compound  space group  case  method  remark  ΔEf [eV]
Rh₃Ni  Pmmm  neutral point defect Ni(Rh) (next to 2 Ni and 10 Rh), 32-atom cell, Rh-rich  r2SCAN  doubtful: the cells may differ in a second way, such as a distortion that only some of them made, so their differences needn't come from the stated change  -0.49
AuInTe₂  -  neutral point defect V(Au) in a sheet, 32-atom cell, from the pure elements  MACE-MPA-0+D3(BJ) (machine-learned potential)  -  -0.10
GdSF  P4/nmm  neutral point defect V(S), 24-atom cell, from the pure elements  HSE06  doubtful: it includes the strain energy of another functional's geometry  4.50
NpAl₃  Pm-3m  neutral point defect Bᵢ, 32-atom cell, Al-rich  PBEsol  not the ground state  0.65
In4Ga3AlSb8  Cm  neutral In-on-Ga antisite (site 2 of 3), 32-atom cell, from the pure elements  rMS-RPBEl  doubtful: it includes the strain energy of another functional's geometry  0.07
Ca₄Ga₂Al  R-3m  neutral point defect Gaᵢ, 28-atom cell, from the pure elements  r2SCAN  -  -0.89
BaHfAs₂  P6₃/mmc  neutral point defect V(Hf), 32-atom cell, from the pure elements  PBEsol  -  5.46
Sr₂PtNi₃Sb₄  P-4m2  neutral point defect V(Sb) (site 2 of 3), 30-atom cell, from the pure elements  optB88-vdW  doubtful: it includes the strain energy of another functional's geometry  0.90
TaRuCo₂  I4/mmm  neutral point defect V(Ru), 32-atom cell, from the pure elements  r2SCAN  -  2.26
La₅As₄Sb  Immm  neutral point defect V(As) (site 2 of 2), 50-atom cell, from the pure elements  r2SCAN  -  3.69
MgScZr₂  Pmm2  neutral point defect Mg(Zr) (next to 4 Mg, 2 Sc and 6 Zr), 32-atom cell, from the pure elements  LDA  doubtful: it includes the strain energy of another functional's geometry  0.25
In2GaAl3Sb6  Pmm2  neutral In vacancy, 48-atom cell, from the pure elements  WC  doubtful: it includes the strain energy of another functional's geometry  2.02
ScTeS  Cmcm  neutral point defect V(Sc), 36-atom cell, from the pure elements  MACE-MPA-0 (machine-learned potential)  -  3.59
CsCl-type ScZn  -  neutral point defect Zn(Sc), 32-atom cell, Sc-rich  r2SCAN  -  1.74
Pt₆AuGa  P4/mmm  neutral point defect V(Pt) (next to 4 Au and 8 Pt), 32-atom cell, from the pure elements  PBEsol  -  1.25
Ba₂LaCu₅S₆  C2/m  neutral point defect V(S) (3-fold site), 42-atom cell, from the pure elements  PBEsol  -  3.00
AuCu₃  P6₃/mmc  neutral point defect V(Au), 24-atom cell, Au-rich  r2SCAN  doubtful  1.56
Ba₂Mg₄In₃Ga  P-4m2  neutral point defect Bᵢ, 30-atom cell, from the pure elements  HSE06  doubtful: it includes the strain energy of another functional's geometry  1.56
Hf₂PtAl₂  P4/mbm  neutral point defect Ptᵢ, 40-atom cell, from the pure elements  HSE06  doubtful: it includes the strain energy of another functional's geometry  -1.42
Ga₂SSe₂  Cm  neutral point defect V(S), 30-atom cell, from the pure elements  MS0  doubtful: it includes the strain energy of another functional's geometry  3.09
Li₂YBiTe₄  P2/m  neutral point defect Teᵢ, 32-atom cell, from the pure elements  r2SCAN+D3(BJ)  -  1.92
Pd₃Se₈  R-3  neutral point defect Oᵢ, 44-atom cell, from the pure elements  PBEsol  -  0.32
La₂Pt₈P  Cm  neutral point defect Pt(La), 33-atom cell, from the pure elements  PBEsol  -  5.66
PtCuAl₂  Fm-3m  neutral point defect Pt(Al), 32-atom cell, from the pure elements  PET-OMat-S (machine-learned potential)  -  -0.20
Sc₆Si₂Te₃Se  P-1  neutral point defect V(Te) (site 2 of 2), 36-atom cell, from the pure elements  r2SCAN+SOC  doubtful: it includes the strain energy of another functional's geometry  3.75
Sn₂Si₅C₄Ge₃  P1  neutral point defect V(Si) (site 2 of 5), 28-atom cell, from the pure elements  PET-OMat-S (machine-learned potential)  -  0.13
TiSn4Se10  P-3m1  neutral Sn vacancy (site 1 of 2), 45-atom cell, from the pure elements  r2SCAN+D3(BJ)  doubtful: the cell's symmetry or starting geometry may have kept it from a lower structure  5.62
Mg₂PbF₆  P-31m  neutral point defect V(Mg), 27-atom cell, from the pure elements  MS2  doubtful: it includes the strain energy of another functional's geometry  10.28
Mn₂CuGe  P4/mmm  neutral point defect Cu(Mn), 32-atom cell, from the pure elements  PBEsol  -  0.12
TbCuSi  P6₃/mmc  neutral point defect Si(Cu), 24-atom cell, from the pure elements  PET-OMat-S (machine-learned potential)  -  -0.20
Hf₃NbCN₂  Imm2  neutral point defect V(Hf) (site 2 of 3), 35-atom cell, from the pure elements  r2SCAN-L  doubtful: it includes the strain energy of another functional's geometry  2.68
Sn₃GeSi₁₀  Cm  neutral point defect Ge(Si) (site 2 of 10), 42-atom cell, from the pure elements  r2SCAN  -  -0.07